Calculated properties

Task: estimate the r2SCAN+D3(BJ) result for Li2AlGaI8 (lithium aluminum gallium iodide) (I-42m, no. 121) (remark: doubtful: it includes the strain energy of another functional's geometry).
Answer: energy of mixing from LiGaI4 and LiAlI4 in the P-4m2 structure -2.806 meV/atom